DFT results

| Formula | Space group | Method | ΔH_mix relative to Ga2O3 (R-3) and Sc2O3 (R-3) [meV per atom] |
|---|---|---|---|
| ScGaO3 | R-3 | PBEsol | 1.969 |